First-principles data

When a H interstitial adjacent to a substitutional F impurity at the O site in monoclinic HfO₂ (P2₁/c) (most stable configuration of each charge state) is calculated with r²SCAN (remark: the pair may not be bound; not checked against measurements), the minimum principal component of the elastic dipole tensor, charge state +2, Fermi level at the valence band maximum (positive for expansion) is -4.8 eV, the second-largest principal value of the elastic dipole tensor P_ij at q = +2 with the Fermi level at the valence band edge (positive sign for expansion) is 1.7 eV and the elastic dipole tensor, max. principal value (q = +2, E_F at VBM, > 0 for expansion) is 9.0 eV.

When missing oxygen atom in a low-density amorphous InGaZnO₄ network of 5.53 g/cm³ (N = 168 atoms, sample 4) is calculated with HSE06 (relaxed in HSE06) + transition-state theory with r2SCAN prefactors (remark: a learned potential made the glass; not checked against measurements; corrected for the glass's own relaxation), the log D (base 10, D in cm²/s) at 100 °C with E_F pinned at the CBM and trapping in the 0 charge state is -24.5, the log D (base 10, D in cm²/s) at 200 °C with E_F pinned at the CBM and trapping in the 0 charge state is -19.3, the log D (base 10, D in cm²/s) at 300 °C with E_F pinned at the CBM and trapping in the 0 charge state is -15.9 and the log D (base 10, D in cm²/s) at 400 °C with E_F pinned at the CBM and trapping in the 0 charge state is -13.5.

We ran r²SCAN on interstitial H near the interface of amorphous HfO2 on amorphous SiO2 (4.0 Å into the amorphous HfO2 from interface 2, bonded to 1 O at charge +1, bonded to 3 Hf at charge -1) (remark: one site in one model; its depth differs with its charge; the same calculation in HSE06 missed its lab check) and found that its +1/-1 CTL referenced to the VBM of amorphous HfO₂ is 3.19 eV.

We ran r2SCAN + T-matrix and Boltzmann transport on V_B in BN (F-43m) (charge -3, defect conc. 1E20 cm-3, w/o free-carrier scattering) (remark: this method missed its lab check on dopants that give free carriers; the defect's scattering is probably a little low; a lower structure may have been missed; this charge state may not be the stable one) and found that its defect contribution to the mean phonon scattering rate at 3 THz is 0.15 ns⁻¹, its defect contribution to the mean phonon scattering rate at 4 THz is 0.48 ns⁻¹, its defect contribution to the mean phonon scattering rate at 6 THz is 2.5 ns⁻¹, its defect contribution to the mean phonon scattering rate at 8 THz is 8.5 ns⁻¹, its defect contribution to the mean phonon scattering rate at 12 THz is 61 ns⁻¹ and its defect contribution to the mean phonon scattering rate at 16 THz is 150 ns⁻¹.

When a short-circuited W(110)/wurtzite AlN(0001)/W(110) capacitor (6-cation-layer monodomain film, abrupt interfaces, body-centered cubic tungsten strained to match) is calculated with RPBE on r2SCAN+rVV10 geometries (remark: the same calculation in r2SCAN+rVV10 missed its lab check; the film is so thin that its interfaces distort its middle; includes any change in the interface's bonding), the Φ_n(P away from electrode) − Φ_n(P toward electrode) is -0.86 eV.

We ran PBEsol on the band of the antisymmetric C-H stretch of CH3 bonded to Si (6 modes per cell) at the reacting site after the step O-H* + SiMe3(NMe2) → O-SiMe3* + HNMe2 on OH/4H-SiC(0001) (1 ML, Si on-top sites) (supercell cross-section 1.0 nm²) (remark: an idealized termination; the product may have lower forms) and found that its average length of the bonds undergoing the stretching vibration is 1.102 angstrom.

We ran ωB97M-V/SMD//B3LYP-D4 on the aqueous cleavage of the Si-Si bond of Si(OH)-Si across the dimer of a nine-atom cage cut from Si(100) and capped with H (a cluster model of silicon) by water (pure water, 3 explicit water molecules added, direct reaction, no adduct formed) (remark: this method missed its lab check; a lower path may exist) and found that its gas-phase electronic energy term in the Gibbs free energy barrier ΔG‡ at 25 °C is 46.9 kJ/mol, its ΔΔG‡_solv (continuum model, 25 °C) is -13.0 kJ/mol, its ΔZPE‡ at 25 °C is -2.7 kJ/mol, its thermal contribution to the activation enthalpy (excluding zero-point energy) at 25 °C is -1.0 kJ/mol and its contribution of the entropy of activation to ΔG‡ at 25 °C (−TΔS‡) is 47.6 kJ/mol.

We ran rev-vdW-DF2 on the reaction CCHCHCHC* → CHCHCHC* + C* on Si-terminated ZrSi2(021) (axes c < a < b) (remark: this method missed its lab check) and found that its activation energy from the adsorbed reactant is 0.88 eV.

When the etch step (*O)SiF3 + CF4(g) → *OCF3 + SiF4(g) (CF4 breaking the last Si-O back bond; once the site has reacted with 2 HF) on amorphous SiO₂ with a surface OH concentration of 4.1 × 10¹⁴ cm⁻² (reacting Si initially has nearest neighbors F at 1.56, 1.57 and 1.57 Å and O at 1.60 Å and loses its bond to the one at 1.60 Å, 1.45 nm² cell) is calculated with r2SCAN+rVV10 (remark: not checked against measurements; one patch of a glass that a learned potential made; one site of one small amorphous model; the surface is metastable, as it has a lower form), the adsorption energy E_ads before reaction (negative = exothermic) is -0.31 eV, the ΔE_rxn with reactants and products at infinite separation is 0.13 eV, the overall reaction energy at the best site identified (reactants and products both separated) is -0.04 eV and the final-state energy relative to the separated reactants (products still adsorbed) is -0.22 eV.

When an ordered monolayer of the thiol C11H25NS (R-SH → RS* + ½ H2, R = 11-aminoundecyl) on Au(111) (clean surface) (5.49 × 10¹⁴ molecules/cm², 2 per cell) is calculated with rev-vdW-DF2 (remark: without the metal adatoms that real thiolates bind; without the herringbone reconstruction), the tail gauche bond count is 0 per cell, the number of adsorbate–surface bonds averaged over the molecules is 1.5 per molecule and the average S(molecule)–Au(surface) bond distance is 2.45 angstrom.

When Ru substituting for Cu at the Σ5 (310)[001] symmetric tilt grain boundary in θ-CuAl₂ (solute concentration at the boundary of 1 atom/0.91 nm²) is calculated with PBEsol (remark: not checked against measurements), the E_seg at the most stable segregation site, relative to a substitutional site in bulk CuAl₂ (negative if bound) is -0.02 eV.

When the asymmetric 46.4° grain boundary (12 -11 5)/(16 -3 -5) (Σ29) in CsCl-type NiAl is calculated with LAK + Landauer transport (remark: the same calculation in r2SCAN missed its lab check on pure metals' clean boundaries), the specific resistance (resistance × area) is 0.707 fΩ m², the mean electron reflection probability for incidence from the (12 -11 5) grain is 43.6 %, the mean electron reflection probability for incidence from the (16 -3 -5) grain is 40.5 % and the specific Landauer conductance (per unit area) is 0.5945 ×10¹⁵ S/m².